Calculations on interstitial O (O_i) diffusion in NbC (columbium carbide) in #225 (ground state O on a C site with the C atom pushed out, 1 bar O2, dilute limit, no compound formation) with PBEsol + harmonic transition-state theory on rescaled r2SCAN geometries and vibrations (remark: not checked against measurements; the defect's cell may have distorted, which slightly raises its energy; reaching this path from the most stable site may cost more) yield a base-10 logarithm of the permeability in atoms per meter per second at 100 °C of -20.6, a base-10 logarithm of the permeability in atoms per meter per second at 400 °C of -3.5 and a base-10 logarithm of the permeability in atoms per meter per second at 800 °C of 4.5.